Computed values

C13H12ClNO (P-1)
functional: r2SCAN+rVV10
N 2p orbital occupancy per atom: 3.6
centre of gravity of the occupied N 2p states with respect to the top of the valence band: -5.40 eV
Cl 3p orbital occupancy per atom: 5.1
centre of gravity of the occupied Cl 3p states with respect to the top of the valence band: -3.40 eV

Sr2CuZn3Ge4 (P-4m2)
functional: DFT-r2SCAN
Cu 3d orbital occupancy per atom: 9.8
normalized first moment of the occupied Cu 3d projected density of states about EF: -2.96 eV
Zn 3d orbital occupancy per atom: 9.9
normalized first moment of the occupied Zn 3d projected density of states about EF: -7.63 eV
Ge 4s orbital occupancy per atom: 1.7
normalized first moment of the occupied Ge 4s projected density of states about EF: -8.43 eV

BaMgVF6 (P-31c)
functional: r2SCAN+U
Ba 5p orbital occupancy per atom: 5.9
centre of gravity of the occupied Ba 5p states with respect to the top of the valence band: -13.22 eV
V 3d orbital occupancy per atom: 3.4
centre of gravity of the occupied V 3d states with respect to the top of the valence band: -0.77 eV
F 2p orbital occupancy per atom: 5.7
centre of gravity of the occupied F 2p states with respect to the top of the valence band: -6.17 eV

Rb2MoOF5 (I4mm)
functional: r2SCAN+U
Rb 4p orbital occupancy per atom: 6.0
centre of gravity of the occupied Rb 4p states with respect to the top of the valence band: -9.25 eV
Mo 4d orbital occupancy per atom: 3.3
centre of gravity of the occupied Mo 4d states with respect to the top of the valence band: -4.62 eV
O 2p orbital occupancy per atom: 4.6
centre of gravity of the occupied O 2p states with respect to the top of the valence band: -3.26 eV

KMoO2(AsO4) (Pnma)
functional: DFT-r2SCAN
As 4p orbital occupancy per atom: 1.2
centre of gravity of the occupied As 4p states with respect to the top of the valence band: -4.60 eV
O 2p orbital occupancy per atom: 4.8
centre of gravity of the occupied O 2p states with respect to the top of the valence band: -2.20 eV

Ca2Rh4Sb3As (P-4m2)
functional: DFT-r2SCAN
As 4s orbital occupancy per atom: 1.7
normalized first moment of the occupied As 4s projected density of states about EF: -11.64 eV
As 4p orbital occupancy per atom: 3.7
normalized first moment of the occupied As 4p projected density of states about EF: -4.02 eV

BaNbV2O8 (P-3m1)
functional: r2SCAN+U
O 2p orbital occupancy per atom: 4.8
normalized first moment of the occupied O 2p projected density of states about EF: -5.18 eV

Ag5Br4F2 (C2/m)
functional: r2SCAN+rVV10
Ag 4d orbital occupancy per atom: 9.8
normalized first moment of the occupied Ag 4d projected density of states about EF: -2.77 eV
Br 4p orbital occupancy per atom: 5.4
normalized first moment of the occupied Br 4p projected density of states about EF: -2.62 eV
F 2p orbital occupancy per atom: 5.7
normalized first moment of the occupied F 2p projected density of states about EF: -4.15 eV

HgIn2Se3S (P1)
functional: r2SCAN+rVV10
Hg 5d orbital occupancy per atom: 10
centre of gravity of the occupied Hg 5d states with respect to the top of the valence band: -6.29 eV
In 5s orbital occupancy per atom: 1.0
centre of gravity of the occupied In 5s states with respect to the top of the valence band: -5.93 eV
In 5p orbital occupancy per atom: 1.6
Se 4p orbital occupancy per atom: 4.6

Na2MnN2 (Ibam)
functional: DFT-r2SCAN
Mn 3d orbital occupancy per atom: 5.3
centre of gravity of the occupied Mn 3d states with respect to the top of the valence band: -3.16 eV
N 2p orbital occupancy per atom: 4.3
centre of gravity of the occupied N 2p states with respect to the top of the valence band: -3.70 eV

PtAu4 (Cmmm)
functional: DFT-r2SCAN
Pt 5d orbital occupancy per atom: 9.2
normalized first moment of the occupied Pt 5d projected density of states about EF: -2.43 eV
Au 5d orbital occupancy per atom: 9.7
normalized first moment of the occupied Au 5d projected density of states about EF: -4.12 eV

Ti3Nb3Ge2 (R32)
functional: DFT-r2SCAN
Ge 4p orbital occupancy per atom: 3.1
normalized first moment of the occupied Ge 4p projected density of states about EF: -3.35 eV

BiInTeS2 (P21/m)
functional: r2SCAN+rVV10
Te 5s orbital occupancy per atom: 1.8
centre of gravity of the occupied Te 5s states with respect to the top of the valence band: -10.04 eV
Te 5p orbital occupancy per atom: 4.4
centre of gravity of the occupied Te 5p states with respect to the top of the valence band: -1.37 eV
S 3p orbital occupancy per atom: 4.6
centre of gravity of the occupied S 3p states with respect to the top of the valence band: -2.66 eV

NaInPaBr6 (P-31c)
functional: r2SCAN+rVV10
Br 4p orbital occupancy per atom: 5.3
centre of gravity of the occupied Br 4p states with respect to the top of the valence band: -3.42 eV

CeMgTl (P-62m)
functional: DFT-r2SCAN
Tl 6p orbital occupancy per atom: 2.9
normalized first moment of the occupied Tl 6p projected density of states about EF: -1.61 eV

Ba2PtGe3 (Fmmm)
functional: DFT-r2SCAN
Ba 5p orbital occupancy per atom: 6.0
normalized first moment of the occupied Ba 5p projected density of states about EF: -13.55 eV
Pt 5d orbital occupancy per atom: 9.2
normalized first moment of the occupied Pt 5d projected density of states about EF: -3.09 eV
Ge 4s orbital occupancy per atom: 1.5
normalized first moment of the occupied Ge 4s projected density of states about EF: -8.40 eV